Crystal & Symmetry & Case & Theory & Remark & Result & expt. \\
\hline
zinc diphosphide (ZnP$_{2}$) & P4$_{1}$2$_{1}$2 & (001) slab, 18.4-Å-thick slab & HSE06@PBE & - & CBM depth below vacuum 3.34 eV & - \\
CSiO$_{4}$ & I4$_{1}$md & Ga incorporated on the C sublattice, 12.5% Ga doping & r²SCAN & - & a-axis length 5.632 Å; unit cell dimension c 7.533 Å; ⟨d$_{NN}$⟩ (dopant site, 2-fold coordination) 1.698 Å; ΔV$_{atom}$/V$_{atom}$ 5.232 % & - \\
HfZrN2 & C2/m & C substituting for N (next to 3 Hf and 3 Zr), 25% C & r²SCAN+SOC & - & average DOS within approximately ±0.4 eV of the Fermi level 0.270 states/eV per atom & - \\
(11-20)-oriented Zn$_{2}$HgCd$_{2}$S$_{5}$ surface & R3m & 4.0-Å-thick slab & PBEsol & - & CBM depth below vacuum 3.82 eV & - \\
ordered AlP$_{0.5}$As$_{0.5}$ & R3m & - & PET-OMAD-S+D3(BJ) (machine-learned potential) & - & volume per atom 21.1 Å3/atom & - \\
marcasite-type RuP2 & Pnnm & - & HSEsol & - & calculated largest E$_{g}$ near the Fermi energy 1.089 eV; calculated HOMO-LUMO gap 1.089 eV & optical gap = 0.8 eV (300 K, direct) \\
AlIn$_{2}$N$_{3}$ & Cm & neutral vacancy on the N sublattice (site 3 of 6), 24-atom simulation cell & r²SCAN & - & average outward displacement of the defect's nearest neighbors 0.050 Å; largest displacement of a host atom 0.260 Å & - \\
(10-10)-oriented PdCo surface & R-3m & 6.1-Å-thick slab & PBE & doubtful: it includes the strain energy of another functional's geometry & surface formation energy 1.58 J m-2 & - \\